compound, space group, case, functional, remark, result, experiment
I6 Pb1 Rb2 Sn1, P4/mmm, cell parameters taken from Cs2PbSnI6, GGA-PBE, without LO-TO splitting, highest zone-center phonon frequency 108 cm-1, -
C1 Ge1 Pb2, P-4m2, -, rev-vdW-DF2, -, formation energy 1.00 eV/atom, -
Cr1 Ga1 Mn2 N1, P4/mmm, "P4/mmm chemical order, 67% hetero-pairs", SevenNet-l3i5 (machine-learned potential), -, volume 10.9 Å³/atom, -
Al1 Ga1 In2 S6, R3, -, SevenNet-l3i5 (machine-learned potential), -, volume 20.5 Å³/atom, -
Fe2Co3Au3, P-4m2, -, SevenNet-0 (machine-learned potential), -, lowest optical phonon at the zone centre (negative if imaginary) 41.39 cm⁻¹, -
Ag1 I1 Ni1 P1, R3m, -, GGA-PBEsol, -, density 6.759 g/cm³; mean distance to the nearest neighbour 2.407 Å; lattice constant a 3.515 Å; lattice constant c 22.35 Å; mean distance from the I site to its 6 nearest neighbours 2.891 Å, -
Ag1 Au1 Ni2, C2/m, ↑↓↑↓ spin stacking of (010) planes, GGA-PBE, -, volume 14.5 Å³/atom, -
B2 MgAg, Pm-3m, +1.5% uniaxial strain along [110], GGA-PBE, -, density 5.888 g/cm³; mean distance to the nearest neighbour 2.883 Å; shortest distance from Mg to its first shell of neighbours 2.883 Å; longest distance from Mg to its first shell of neighbours 2.904 Å; mean transverse strain -0.442 %, "unstrained MgAg (beta', Pm-3m): density = 6.033 g/cm³ (single crystal, 300 K)"
La1 Ru4 Sb4 Y1, C2/m, "uniaxially strained by +1.5% along [001], zero transverse strain", GGA-PBE, -, "density of states within about 0.2 eV of the Fermi level 0.482 states/eV per atom; energy relative to the unstrained cell 2.392 meV/atom; uniaxial stress, positive in tension 2.490 GPa", -
C5 Ge3 Si5 Sn3, R3m, "biaxial ε∥ = +1.5%, (0001) plane", GGA-PBEsol, -, theoretical band gap 0.00 eV, -
ordered In0.5Ga0.5Sb, P3m1, -3.6% uniaxial deformation along [11-20], MACE-MPA-0 (machine-learned potential), -, "energy relative to the unstrained cell 7.928 meV/atom; uniaxial stress, positive in tension -2.139 GPa", -
Co2 La1 Si1, R-3m, -, GGA-PBEsol, -, formation energy -0.48 eV/atom, -